the gas-phase protolysis Rh(EtCp)(cod) + HI → Rh(cod)I + EtCpH (EtCpH: 1-ethylcyclopentadiene, cod: 1,5-cyclooctadiene) was studied in r²SCAN-D4//ωB97X-D3(BJ) (remark: the same calculation in ωB97M-V missed its lab check on transition metals' reaction enthalpies), where its ΔH_rxn at 298 K equals 52.1 kJ/mol.
Within hybrid DFT (HSE06), Pd in an interstitial position in ordered Mg₀.₂₅Zn₀.₇₅Se (P4̄3m, #215) (ordered alloy, chemical potentials referenced to the elemental phases) (remark: a lower state may be missing; a hybrid suits this metal reservoir poorly; not checked against measurements) is found to have a formation energy (E_F = E_g/2) of 0.96 eV, a most stable charge state with the Fermi level at midgap of 0.00 e, a defect formation energy at the valence band maximum (q = +2) of 0.11 eV, a defect formation energy at the valence band maximum (q = +1) of 0.16 eV and a defect formation energy at the valence band maximum (q = 0) of 0.96 eV.
Within r²SCAN+rVV10 on rev-vdW-DF2 geometries, an ordered monolayer of the aminosilane C10H16F9NSi (O-H* + R-SiMe2(NMe2) → O-SiMe2R* + HNMe2, R = 1H,1H,2H,2H-perfluorohexyl) on hydroxylated α-Al2O3(0001), with 15.3 bridging OH per nm² (2.04 molecules per nm², 2 per cell) (remark: this kind of calculation missed its lab check; such changes were mostly too negative) is found to have a work function change upon coating (vacuum level shift, no band bending) of 1.04 eV.
Within ωB97M-V//ωB97X-D3(BJ), an intermediate of the gas-phase ligand exchange Nb(N(CH3)2)5 + BH3 → NbH(N(CH3)2)4 + BH2N(CH3)2 (singlet, with both the old and the new bonds) (remark: not checked against measurements) is found to have a 298 K enthalpy referenced to the isolated reactants of -175.4 kJ/mol.
Within DFT (PBEsol), the band of the antisymmetric N-C stretch of CH3 bonded to N (mixed with the rock of CH3 bonded to N; the lower in wavenumber of 2 such; one mode per cell) at the reacting site after the step O-HfCl3* + Me2NNH2 → O-HfCl2(NHNMe2)* + HCl (earlier: HfCl4 binds at O-H and loses Cl as HCl) on α-cristobalite SiO₂(101) with a single-silanol density of 4.9 nm⁻² (supercell cross-section 1.6 nm²) (remark: the product may have lower forms) is found to have an average length of the bonds undergoing the stretching vibration of 1.465 angstrom.
Within LAK with a full core hole on r²SCAN geometries, a random O atom in amorphous phase of In-Ga-Zn-O with 4:2:3 cation stoichiometry (pristine) (remark: such values missed their lab check; a learned potential made the glass) is found to have a mean O K-edge absorption onset over 48 sites (cross-section threshold 0.25 Mb, 1 eV broadening, calibrated to the measured ZnO peak) of 531.85 eV, a photon energy at which the O K-edge absorption cross-section rises to 0.25 Mb (lowest of 48 sites, 1 eV broadening, calibrated on the experimental ZnO peak) of 531.07 eV, a max E_onset of the O K edge (48 sites, σ_abs = 0.25 Mb, broadening 1 eV, aligned to exp. ZnO peak) of 532.85 eV, a site-to-site variation in the oxygen K-edge onset (1σ, 48 sites) of 0.49 eV and an O K-edge XANES onset at 0.25 Mb (mean of the 4 sites with 2 In and 1 Ga nearest neighbours, broadened by 1 eV, energy scale aligned to the measured ZnO peak) of 531.76 eV.
La on Zr's site next to a vacancy of O in ZrSiO4 (I41/amd) (charge -2, spin 1/2, about Cs symmetry, nucleus: La with 7 O at 2.33 to 2.60 Å, part of the defect, 3.49 Å from the atom with the most spin) was studied in DD-PBE0 on HSE06 geometries, where its Voronoi atomic spin population ρ equals 0.100 electrons.
Within DFT (r2SCAN), substitutional B on the Cu site in amorphous Cu₅₀Zr₅₀ (mean of the per-site values) (remark: a learned potential made the glass) is found to have an atoms-in-molecules (AIM) charge on B of -1.54 e, a volume enclosed by the zero-flux surfaces around B of 14.6 Å³, a magnetic moment on B of 0 μ_B and a nearest-neighbor distance of B of 2.33 angstrom.
Within HSE06 ΔSCF on r²SCAN+rVV10 geometries, a surface Mg atom (bonded to 5 O, and to F of the adsorbate; 2.2 Å below the adsorbate-free surface's top heavy atom; one of 2 alike) beside reacted hexafluorobutadiene (split into C4F5 (on Mg and O) and F (on Mg)) on bare (100) face of MgO (0.71 nm⁻² coverage) (remark: its lab check passed, but had no case like this; other products may be lower) is found to have a Mg 2p3/2 CLS relative to the substrate component of 0.41 eV.
Within DFT (r2SCAN), an O atom (bonded to 2 In, 1 Ga and 1 Zn; 2.96 Å from the defect) at an O vacancy with one H 2.9 Å away (charge -1; as H on metal; the missing O was bonded to 3 In and 1 Zn; the metals nearest to the vacant site are In at 1.9 Å, In at 2.1 Å, Zn at 2.2 Å, In at 2.2 Å and In at 3.6 Å) in amorphous In-Ga-Zn oxide (In:Ga:Zn = 4:1:1) (remark: such values missed their lab check; a learned potential made the glass; it may ionize in a larger cell; metals trap two of the electrons, and in HSE06 such forms are almost never as stable as charge +1) is found to have a nuclear quadrupole coupling constant C_Q of ¹⁷O of -2.31 MHz and a quadrupolar asymmetry of 0.22.
An O atom (neighbours Ga at 1.91 Å (which has 5 O), In at 2.06 Å (5 O), In at 2.16 Å (6 O)) in amorphous In-Ga-Zn oxide (In:Ga:Zn = 1:4:1) (defect-free, quenched sample 3, 1 eV broadening, energy scale calibrated to ZnO's measured peak) was studied in r²SCAN with a full core hole (remark: not checked against measurements; a learned potential made the glass), where its O K-edge XANES peak height (absolute cross section, peak 1 of 2) equals 0.88 Mb and its O K-edge absorption cross section at the 2nd of 2 peaks equals 0.91 Mb.
A knocked-on oxygen atom in InGaZnO₄ (layered, ordered Ga/Zn sites, lattice constants b < a < c, 2 Ga + 2 Zn neighbours, 182 atoms, T = 0 K, PKA direction [0.54 1 0.46], 52° from the nearest bond direction, impact parameter 1.1 Å on the In atom 4.6 Å along the path, single run with E_PKA = 14.3 eV) was studied in r²SCAN molecular dynamics (remark: may be off, as a trajectory didn't conserve energy well), where its PKA displacement at t = 312.66 fs equals 3.96 angstrom.
Within DFT (r2SCAN), Ni substituting for Si at the Σ5 (310)[001] symmetric tilt grain boundary in fluorite CoSi₂ (solute swapped for a Si atom 0.2 Å from the plane of the boundary, one per 0.89 nm² of boundary area) (remark: not checked against measurements) is found to have a ΔE_seg from a substitutional site in bulk CoSi₂ (negative = attractive) of -1.07 eV.
an antiparallel bilayer of CdI₂-type ZnI₂ sliding from AbC AcB to AbC BaC stacking (stacking written from the bottom layer up, anion sites capitalized) was studied in rev-vdW-DF2 (remark: not checked against measurements; sensitive to the choice of valence shells), where its shear domain wall energy (Frenkel-Kontorova model) equals 0.405 eV/nm, its tensile domain wall energy (Frenkel-Kontorova model) equals 0.751 eV/nm and its Frenkel–Kontorova width of a tensile-type domain wall equals 5.19 nm.
A substitutional Os impurity in W (Im3̄m, #229) was studied in DFT (r2SCAN), where its partial charge on osmium from Bader analysis equals -1.16 e, its magnetic moment on the Os atom equals 0 μ_B, its V_rel equals -1.7 Å³ and its closest Os-W contact equals 2.75 angstrom.
The etch step *Ga + *NH2 + HF(g) → *Ga-F + NH3(g) (HF turning NH2 into NH3; once the site has reacted with 1 HF) on GaN(10-10), with one NH2 on each top Ga and one H on each top N (0.99 nm² cell) was studied in r²SCAN+rVV10 (remark: the saddle covers only a later part of the step; the saddle may be that of another motion; so low a frequency is only rough), where its lower bound on the wavenumber of the unstable (imaginary) mode at the TS equals 63 cm^-1.
interstitial O near the interface of SiO2 on the polar faces of 4H-SiC (3.9 Å into the amorphous SiO2 from interface 2, the C face, (000-1), of 4H-SiC against SiO2, bonded to 2 Si at charge 0, bonded to 2 Si at charge -2) was studied in TASK (remark: one site in one model; includes a wider rearrangement of the stack; its rebonding leaves an atom further out short of a bond; the defect moves or rebonds away from this site; not converged with the cell's size; its depth differs with its charge; the same calculation in HSE06 missed its lab check), where its U_eff (q = -1) equals -0.45 eV.
A Zn atom (with a share of the trapped electrons; neighbours O at 1.96, 1.99 and 2.04 Å; nearest metal Zn at 2.48 Å; 2.11 Å from the defect) at an O vacancy with one H 3.8 Å away (charge -1; as H on metal; the missing O was bonded to 1 In, 1 Ga and 2 Zn; the metals nearest to the vacant site are Zn at 1.6 Å, In at 1.6 Å, Zn at 2.1 Å, Zn at 2.4 Å and Ga at 2.9 Å) in amorphous phase of In-Ga-Zn-O with 1:1:4 cation stoichiometry was studied in HSE06 ΔSCF on r²SCAN geometries (remark: not checked against measurements; a learned potential made the glass; it may ionize in a larger cell; metals trap two of the electrons, and in HSE06 such forms are almost never as stable as charge +1; without the cell's charged background, about 0.2 eV higher per unit of positive charge), where its ΔBE(Zn 2p) relative to the Zn mean in the defect-free film equals -0.06 eV.
Within r²SCAN+rVV10 with HSE06 band edges, Li on the Al site in B3 AlSb (Δμ_i = 0 for all elements, relative to the elemental phases) (remark: not checked against measurements) is found to have a formation energy (E_F = E_g/2) of 0.56 eV and a most stable charge state with the Fermi level at midgap of -2 e.
the reaction Rh(CH2CHCH2)(CO)2* + O* → Rh(CH2CHCH2)(CO)* + CO2* on Rh(211) precovered with 7.5 O per nm² (1.07 nm² cell) was studied in harmonic transition-state theory on RPBE//rev-vdW-DF2 (remark: the layer rearranges into a higher form than its reference, and a lower one may exist; the barrier may be too low, as DFT didn't follow the whole path; DFT didn't follow the whole path; may be too fast, as any rise to the separated fragments isn't counted), where its lg(k_f/s⁻¹) at 200 °C, site-normalised, unit coverages equals -1.0, its lg(k_f/s⁻¹) at 300 °C, site-normalised, unit coverages equals 1.5 and its lg(k_f/s⁻¹) at 400 °C, site-normalised, unit coverages equals 3.2.
Mn diffusion in bulk hcp Ru was studied in DFT (PBEsol) (remark: the same calculation in r2SCAN missed its lab check), where its energy difference between substitutional Mn and the most stable state of Mn there equals 0.00 eV and its relative stability of the Mn_Ru–V_Ru pair (energy above the most stable Mn state there) equals 3.13 eV.
a ferroelectric o-phase (Pca21) ZrO₂ (111) layer between two grounded Ru (0001) contacts (6 cation planes thick, hcp Ru strained to fit the film, abrupt single-domain model, polarization counted from cubic fluorite, with 1 O added for each outermost cation at its top interface, polarized away from the top interface, at the interface that the polarization points toward) was studied in r²SCAN+rVV10 (remark: not checked against measurements), where its surface density of contacts between the film's O and the electrode's Ru equals 6.6 per nm², its minimum distance between O in the film and Ru in the electrode equals 2.04 angstrom, its ⟨d⟩ of O(film)–Ru(electrode) contacts equals 2.08 angstrom, its surface density of contacts between the film's Zr and the electrode's Ru equals 30.6 per nm², its minimum distance between Zr in the film and Ru in the electrode equals 3.00 angstrom and its ⟨d⟩ of Zr(film)–Ru(electrode) contacts equals 3.39 angstrom.
Within r²SCAN-D4/SMD//B3LYP-D4 with no outer waters, the aqueous conversion of [InBr2(H2O)4]⁺ (octahedral, singlet) to [InBr2(H2O)5]⁺ (pentagonal bipyramidal, singlet) (balanced with H2O(l)) (remark: not checked against measurements) is found to have a standard ΔG at 25 °C of 23.5 kJ/mol.
The complex formed by C on the O site and Hf on the Zr site in baddeleyite (ZrO₂) (charge +1, spin 1/2, on the O site with 3 Zr at a mean 2.09 Å, about C1 symmetry, nucleus: O with 1 C at 1.44 Å and 3 Zr at 2.23 to 2.24 Å, 1.44 Å from the atom with the most spin) was studied in hybrid DFT (HSE06), where its ¹⁷O principal hyperfine coupling constant (smallest in magnitude) equals 1.21 MHz, its ¹⁷O HFC principal value A_ii (second largest in magnitude) equals 3.01 MHz, its ¹⁷O A-tensor eigenvalue of largest magnitude equals -34.5 MHz and its core correction A_1c to the ¹⁷O Fermi-contact hyperfine coupling equals 8.88 MHz.
Within RPBE//r²SCAN+rVV10, the removal of one surface atom as TiF4(g) on tetragonal SrTiO₃(001) with TiO₂ termination, initially bare, after exchange of 5.0 O/nm², each for 2 F (1.21 nm^2 surface supercell) (remark: not checked against measurements; a rebuilt layer, which a real surface needn't reach; an upper bound; the slab may be too thin) is found to have a removal energy at the easiest site found, with any ligands taken from the surface of 3.45 eV.
NbCl₅ + HBr → NbBrCl₄ + HCl (gas-phase protonolysis) was studied in ωB97M-V//ωB97X-D3(BJ), where its κ_Eckart (highest TS, 100 °C) equals 1.3, its κ_Eckart (highest TS, 200 °C) equals 1.2, its κ_Eckart (highest TS, 300 °C) equals 1.1 and its κ_Eckart (highest TS, 400 °C) equals 1.1.
Li atom adsorbed on the surface of a freestanding 1T-PtSe₂ monolayer was studied in hybrid DFT (HSE06) (remark: a charge is only barely stable; such values missed their lab check), where its trap level E_t − E_v (0/-1) equals 1.85 eV, its trap depth E_c − E_t (0/-1) equals 0.13 eV and its vacuum-referenced (0/-1) charge transition level equals -4.29 eV.
Within PW6B95-D3(BJ)//ωB97X-D3(BJ), the gas-phase ligand-exchange reaction SnH(CH₃)₃ + AlH₃ → SnH₂(CH₃)₂ + AlH₂(CH₃) (remark: not checked against measurements) is found to have an activation enthalpy at 298 K relative to the separated reactants on the singlet surface of 14.4 kJ/mol.
diffusion of C along the Σ9 (114)[11̄0] symmetric tilt grain boundary of fcc Ir was studied in RPBE (remark: the same calculation in r2SCAN missed its lab check), where its energy difference between substitutional C and the most stable state of C there equals 1.17 eV and its relative energy of interstitial C, referenced to the most stable C state there equals 0.00 eV.
An ordered monolayer of the thiol C12H26S (R-SH → RS* + ½ H2, R = dodecyl) on theta-TaN(0001) terminated by Ta (molecular coverage 5.38 nm⁻², 2 per periodic cell) was studied in BEEF-vdW on rev-vdW-DF2 geometries (remark: this kind of calculation missed its lab check; such changes were mostly too negative), where its coating-induced work function change equals -2.44 eV.
Within PBEsol (partly with r²SCAN force constants) + T-matrix and Boltzmann transport, N in an interstitial position in β-Ga₂O₃ (1 × 10²⁰ cm⁻³ neutral defects, each with 1 unpaired spin) (remark: the same calculation in r2SCAN missed its lab check; leaves out scattering by the defect's spin or reorientation) is found to have an average rate of phonon scattering by defects at 1.5 THz of 1.6 ns⁻¹, an average rate of phonon scattering by defects at 2 THz of 6.1 ns⁻¹, an average rate of phonon scattering by defects at 3 THz of 45 ns⁻¹, an average rate of phonon scattering by defects at 4 THz of 61 ns⁻¹ and an average rate of phonon scattering by defects at 6 THz of 70 ns⁻¹.
Within r²SCAN+rVV10, CO adsorbed on graphite(0001) (non-dissociative adsorption, θ = 0.77 nm⁻²) is found to have an adsorbate net charge from Bader analysis of -0.01 e and a Δφ upon adsorption of 0.02 eV.